| crystal | space group | case | method | remark | result |
|---|---|---|---|---|---|
| initially bare tetragonal SrTiO3(001), TiO2-ended, after replacing 14.9 O per nm² by S | - | reaction O(surface) + H2S(g) → S(surface) + H2O(g), cell area 1.21 nm² | rev-vdW-DF2//r2SCAN+rVV10 | not checked against measurements; a rebuilt layer, which a real surface needn't reach | mean ΔE_rxn from zero up to this coverage 0.23 eV; mean reaction energy between 9.9 nm⁻² and this coverage 0.39 eV |
| monoclinic As2Se3 | P21/c | substitutional palladium on the arsenic site (Pd_{As}), occupying 4e with 3 Se neighbours at an average 2.42 Å | r2SCAN+rVV10 | the spin is unsure | unpaired electron count at charge +1 0.0; unpaired electron count at charge 0 1; unpaired electron count at charge -3 0.0; Pd site-projected magnetic moment inside the PAW augmentation sphere, defect charge 0 0.31 μB |
| Co impurity at the fcc Ir Σ9 (114)[1-10] symmetric tilt GB | - | Ir-site substitution, solute areal density 3.19 nm⁻² | LDA + Landauer transport | the same calculation in r2SCAN missed its lab check on pure metals' clean boundaries; a lower structure may exist; the functionals differ widely on the added resistance; what a magnetic solute adds depends strongly on the functional; may not be converged | spin-up RA product 1.10 fΩ m²; AR_↓ 1.11 fΩ m² |
| (-111) surface of HfF4 | - | reaction Hf* + 4 F* + 2 HNMe2(g) → Hf vacancy + HfF2(NMe2)2(g) + 2 HF(g) at a top Hf atom (originally bonded to 6 F), cell area 1.78 nm² | rev-vdW-DF2//r2SCAN+rVV10 | r2SCAN+rVV10 missed its lab check on which materials etch | ΔE_overall per atom removed 4.51 eV |
| AlAs (F-43m) with Zn on 3.12% of the Al sites (6.8×10²⁰ cm⁻³) | - | periodic array of neutral dopants, at the undoped r2SCAN lattice, no spin-orbit coupling | HSE06 on r2SCAN geometries | not checked against measurements | number of free holes per dopant atom 1; calculated energy gap of the pure host crystal 2.086 eV |
| N on O's site near the interface of amorphous HfO2 on amorphous In3GaZn2O8 | - | 2.6 Å into the amorphous In3GaZn2O8 from interface 1, at a site bonded to 3 In + 1 Zn | r²SCAN | one site in one model; includes a wider rearrangement of the stack; not converged with the cell's size; its depth differs with its charge; the same calculation in HSE06 missed its lab check | defect effective U parameter centered on charge state +4 0.51 eV; defect effective U parameter centered on charge state +3 0.13 eV; defect effective U parameter centered on charge state +2 -0.52 eV |
| GeS2 (amorphous) | - | reaction Ge-S + H2S → Ge-SH + H-S of one molecule with one Ge-S bond, one representative site, d(Ge–S) = 2.22 Å, ∠Ge–S–Ge = 106°, attacked Ge bound to 4 S, leaving S to 2 Ge | r2SCAN+rVV10 | a learned potential made the glass | ZPVE contribution to the reactant-complex energy (w.r.t. the infinitely separated molecule and glass) 0.07 eV; ZPE correction to the barrier measured from the separated reactants (free gas and empty glass) -0.03 eV; reaction-energy zero-point correction ΔZPE (free gas and pristine glass as reference) 0.07 eV |
| CH3CH2OH* → CH3CH2O* + H* on EtCp-precovered Rh(111) (1.9 EtCp/nm²) | - | A = 1.57 nm² | rev-vdW-DF2 | this method missed its lab check on clean surfaces' barriers | activation energy from the adsorbed reactant 0.61 eV; activation barrier for the back reaction starting from separately adsorbed products 0.78 eV |
| monoclinic ZrO2 | P21/c | C on O's site next to Y on Zr's site, charge +2, spin 1/2, on the O site with 3 Zr at a mean 2.09 Å, about C1 symmetry, nucleus: Zr with 7 O at 2.10 to 2.23 Å, 2.93 Å from the atom with the most spin | HSE06 | the isotropic part is numerically unsure by about 3 MHz; the isotropic part lacks core polarization | ⁹¹Zr isotropic hyperfine coupling constant -10.8 MHz |
| reaction Al(CH3CH(CH2)CH3)(EtCp)* → Al(EtCp)* + CH3CH(CH2)CH3* on Al-terminated NiAl(100) | - | - | RPBE//rev-vdW-DF2 | an adsorbate's ring lies on the surface, and has nearly left its metal | activation energy from the adsorbed reactant 0.88 eV |
| the aqueous equilibrium [Cr(C6H4O2)(H2O)4]⁺ ⇌ [Cr(C6H4O2)(OH)(H2O)3] + H⁺ | - | ligand, in any protonation state: catecholate | r2SCAN-D4/SMD//B3LYP-D4 with no outer waters and a literature proton hydration energy | the same calculation in ωB97M-V/SMD missed its lab check; the method's mean absolute error on like measurements is 4.0 log units | pK_a at 25 °C 4.4 |
| wurtzite ZnO | P63mc | N on O's site next to Na on Zn's site, charge -1, spin 1/2, about C3v symmetry, nucleus: O with 4 Zn at 1.96 to 2.01 Å, 3.01 Å from the atom with the most spin, mean of 3 alike | HSE06 | - | local p-channel spin population (PAW-sphere projection) 0.020 electrons |
| layer of atomic F on the Mo(111) surface | - | 9.7 F atoms per nm² | BEEF-vdW on rescaled rev-vdW-DF2 geometries | the same calculation in rev-vdW-DF2 missed its lab check on pure metals | mean adsorption energy per F atom, F taken from gaseous HF minus ½ H2, negative if exothermic -1.35 eV |
| non-crystalline Si2N2O with functional groups at areal densities of 1.7 nm⁻² (NH2), 3.4 nm⁻² (OH) and 3.4 nm⁻² (NH) | - | etch step (*N)(*O)2Si(NH2) + HF(g) + HF(g) → (*N)(*O)2SiF + HF(g) + NH3(g) (HF replacing NH2, with a second HF as the proton's relay), Si site with initial bond lengths Si-O 1.63, 1.64 Å and Si-N 1.71, 1.72 Å, breaking the 1.71 Å bond, 1.18 nm² cell | r2SCAN+rVV10 | this method missed its lab check on barriers; a higher saddle may lie on the way; its edge-sharing tetrahedra may be unusually reactive; one patch of a glass that a learned potential made; one site of one small amorphous model; the saddle covers only a later part of the step; the saddle covers only part of the step; the surface is metastable, as it has a lower form | reverse barrier height measured from the adsorbed product state 0.64 eV |
| amorphous In-Zn-O with In:Zn = 1:2 | - | Zn atom (with a share of the trapped electrons; neighbours O at 1.96, 1.99 and 2.00 Å; nearest metal Zn at 2.72 Å; 3.24 Å from the defect) at an O vacancy holding one H (charge -1; as H on metal; the missing O was bonded to 2 In and 2 Zn; nearest metals Zn at 1.9 Å, In at 2.1 Å, In at 2.3 Å, Zn at 2.7 Å and Zn at 3.2 Å) | LAK ΔSCF on r2SCAN geometries | not checked against measurements; a learned potential made the glass; it may ionize in a larger cell; metals trap two of the electrons, and in HSE06 such forms are almost never as stable as charge +1; without the cell's charged background, about 0.2 eV higher per unit of positive charge | Zn 2p chemical shift in binding energy, referenced to the average of all Zn sites in the defect-free film -0.58 eV |
| amorphous InGaZnO_x (In/Ga/Zn molar ratio 1/1/2) | - | O atom (bonded to 2 In and 2 Zn; 3.15 Å from the defect) at interstitial H (charge -1; as H on metal; nearest metals Ga at 1.7 Å, Zn at 1.8 Å, Zn at 2.3 Å, Ga at 2.4 Å and Ga at 3.5 Å) | r²SCAN | not checked against measurements; a learned potential made the glass; usually not the lowest form at this charge; without the cell's charged background, about 0.2 eV higher per unit of positive charge; with the core hole its sign may differ | O 1s BE shift (initial state only) vs. mean O BE of the defect-free film -0.28 eV; O 1s BE shift (initial state only, same atom, defective minus pristine) -0.35 eV |
| a shorted capacitor of polar (Pca21) HfO2 (001) between Ti-ended TiN(111) electrodes | - | 8 cation planes thick, rock-salt TiN strained to fit the film, abrupt single-domain model, polarization counted from cubic fluorite, with 1 O added for each outermost cation at its top interface, polarized away from the top interface | PBEsol on r2SCAN+rVV10 geometries | not checked against measurements | ΔΦBn (top interface, vs. stoichiometric interface) 0.38 eV |
| F_O in low-density a-InGaZnO4 (5.53 g/cm³) | - | in place of an O atom that had two Ga neighbors at 1.81 and 1.90 Å and one In neighbor at 2.14 Å | HSE06 | a learned potential made the glass; not checked against measurements; one site in one model | Fermi level, counted upwards from the conduction band minimum, at which the ion takes two electrons and parts into a neutral O vacancy and a distant ion (charge +1) 0.30 eV |
| 4-cation-layer rutile (P42/mnm) GeO2(110) slab in vacuum | - | cell: 2×1, cell area: 36 Å², HF uptake: 4 per face per cell | r2SCAN+rVV10 | not checked against measurements | specific surface energy (mean of both faces, relative to the crystal and free HF at 0 K) -0.79 J/m²; 0 K formation energy E_f relative to bulk rutile (P42/mnm) and HF(g) -220.2 meV per cation; binding energy per adsorbed HF relative to the pristine film (negative for favorable binding) -1.235 eV |
| Ga-site-doped GaN (P63mc, [Al]/([Al]+[Ga]) = 2.78%, N_Al = 1.2×10²¹ cm⁻³) | - | periodic dopants in charge state q = 0, undoped lattice parameters from r2SCAN, w/o SOC | TASK on r2SCAN geometries | not checked against measurements | conduction-band velocity normalised to the undoped value, after correction for supercell folding, at the energy to which one electron per dopant would fill the band 1; retained spectral weight (unfolded conduction band, at the level for 1 electron/dopant) 99 %; projection of the conduction band onto Al atoms at the Fermi energy for one electron per dopant atom 0.3 %; percentage contribution of the replaced atom to the undoped conduction band, at the level it would fill to if each dopant gave one electron 1.0 % |
| solid Mg(C2H12B2N)2(dme) (C2H12B2N has SMILES [BH3-][N+]([BH3-])(C)C) | - | molecular solid, C2/c, 4 f.u. per primitive cell | r2SCAN-D4//rev-vdW-DF2 | the same calculation in rev-vdW-DF2 missed its lab check on differences between like compounds | ΔE_sub (static, no vibrations) 111.9 kJ mol⁻¹; molar enthalpy of sublimation at T = 298 K 108.6 kJ mol⁻¹; D4 vdW part of the vibrationless sublimation energy 60.4 kJ mol⁻¹ |
| γ-InSe (R3m) with 6.25 % of the Se atoms substituted by P, i.e. 1.1×10²¹ P per cm³ | - | bulk vdW solid, neutral dopant array, 3-fold In-coordinated site in the lower half of the layer (z), undoped-host lattice parameters from r2SCAN+rVV10, site point group 3m, SOC off | LAK on r2SCAN+rVV10 geometries | not checked against measurements; another form is close in energy, and other methods may prefer it; the mass is rough, as the band is strongly mixed | relative band velocity at EF (doped/undoped, with the dopant-array band-folding correction) 0.97 |
| Cl_O in amorphous In-Ga oxide (In:Ga = 3:1) | - | oxygen position formerly bound to four indium atoms at 2.15, 2.16, 2.17 and 2.21 Å, Fermi level at the bottom of the conduction band, relative to half a molecule each of Cl2 and O2 | HISS | a learned potential made the glass; not checked against measurements; one site in one model; includes a lasting rearrangement of the glass | defect formation energy, q = +1 2.25 eV |
| zircon-type HfSiO4 | - | substitutional copper on the hafnium site (Cu_{Hf}), charge 0, spin 3/2, about Cs symmetry, nucleus: Cu with 6 O at 1.98 to 2.18 Å, part of the defect and with the most spin | HSE06 | not checked against measurements; a lower, rearranged state exists; the ground state is unsure | ⁶³Cu quadrupole coupling constant CQ -8.10 MHz; ηQ 0.46 |